Simulation summary

| Formula | Space group | Functional | Remark | Result |
|---|---|---|---|---|
| BaPbHf₂O₆ | Cm | MACE-MPA-0+D3(BJ) (machine-learned potential) | without LO-TO splitting | highest optical phonon frequency at Γ 736 cm^-1 |
| WC-type MoN | P-6m2 | MS2 | - | N(E) within ~0.2 eV of E_F 0.525 states/eV per atom; mean Fermi velocity ⟨v_F⟩ 6.570 10⁵ m/s |